## Pd3V2 in I4/mmm
r2SCAN results
E_f: -0.2 eV per atom

## CdHfPd2 in Fm-3m
SCAN results
E_f: -0.7 eV per atom

## VIrRhCo in Pmmm
PBEsol results
E_f: -0.4 eV per atom

## CrMgRbF6 in P312
r2SCAN results
E_f: -3.4 eV per atom

## BaYLiS3 in P21/m
r2SCAN results
E_f: -2.3 eV per atom

## B4Al3Sb4As3 in Imm2
HSE06 results
remark: doubtful: it includes the strain energy of another functional's geometry
E_f: 0.2 eV per atom

## InCoMn in I4mm
RPA@PBEsol results
remark: doubtful: it includes the strain energy of another functional's geometry
E_f: 0.0 eV per atom

## GaSc3In2N6 in Pm
HSE06 results
remark: doubtful: it includes the strain energy of another functional's geometry
E_f: -1.0 eV per atom

## CdScRhPt in F-43m
OFR2 results
E_f: -0.7 eV per atom

## NiHf4 in Ibam
r2SCAN results
remark: doubtful: it includes the strain energy of another functional's geometry
E_f: -0.1 eV per atom

## ordered Mg0.5Zn0.5Pd in Fm-3m
RPA@r2SCAN results
E_f: -0.7 eV per atom

## Fe2YLaCSi2 in Cm
RPA@r2SCAN results
E_f: -0.6 eV per atom

## CoIr2Si4 in C2/m
PBEsol results
E_f: -0.6 eV per atom

## HgPb3Te4 in R-3m
r2SCAN results
E_f: -0.4 eV per atom

## Zn8SSe7 in P3m1
PET-OMat-S (machine-learned potential) results
E_f: -0.7 eV per atom

## PbAg8 in I4/mmm
LAK results
remark: doubtful: it includes the strain energy of another functional's geometry
E_f: 0.1 eV per atom

## MoNbS4 in P-3m1
rev-vdW-DF2 results
E_f: -1.1 eV per atom

## AlPS2 in P2/c
PBEsol results
E_f: -0.4 eV per atom

## ordered Cd0.25Zn0.5Hg0.25Se0.75Te0.25 in Cc
HSE06 results
E_f: -0.6 eV per atom

## Hf6SnSi in Pm-3
LDA results
E_f: -0.3 eV per atom

## V2CS in P63/mmc
PBEsol results
E_f: -0.9 eV per atom

## In4Ir5Hf in P4/mmm
vdW-DF-C09 results
remark: doubtful: it includes the strain energy of another functional's geometry
E_f: -0.2 eV per atom

## PdSe5 in C2/m
TM results
remark: doubtful: it relaxed to a cell whose proportions differ from the given one's by over 8%
E_f: -0.1 eV per atom

## Ag3Au2 in R-3m
SOGGA11 results
remark: doubtful: it includes the strain energy of another functional's geometry
E_f: 0.0 eV per atom

## BiCuCa in P4/nmm
PBEsol results
E_f: -0.5 eV per atom

## PbBa2Se4 in I4/mmm
LDA results
remark: doubtful: it includes the strain energy of another functional's geometry
E_f: -1.1 eV per atom

## Co2PtAl5 in I4/mmm
PET-OMat-S (machine-learned potential) results
E_f: -0.6 eV per atom

## TlBiSeTe in P-6m2
LDA results
E_f: -0.3 eV per atom

## ordered Hf0.5Zr0.5GeO4 in C2/m
r2SCAN results
E_f: -2.8 eV per atom

## NbTaSe in P4mm
MS2 results
remark: doubtful: it includes the strain energy of another functional's geometry
E_f: -0.5 eV per atom

## CrVB4 in Pmma
MACE-MPA-0 (machine-learned potential) results
E_f: -0.6 eV per atom

## Ta2NiF12 in P-1
r2SCAN results
remark: doubtful: it includes the strain energy of another functional's geometry
E_f: -3.2 eV per atom